Computed values

With ωB97M-V//ωB97X-D3(BJ), we obtain for the gas-phase GaF₃ + GeH₃ abstraction product complex before separation into GaF₂ and GeH₃F (in the doublet electronic state) (remark: not checked against measurements) an enthalpy at 298 K relative to the separated reactants of -84.7 kJ/mol.
With DD-r2SCAN, we obtain for nitrogen at the oxygen position in rhombohedral LaAlO₃ (N↑ − N↓ equivalent to 1 μB at q = +2 and 2 μB at q = +1, higher-lying local minimum at q = +1) (remark: one charge is never the lowest (negative U)) a transition level above valence band (+2/+1) of 5.13 eV and a transition level below conduction band (+2/+1) of 1.12 eV.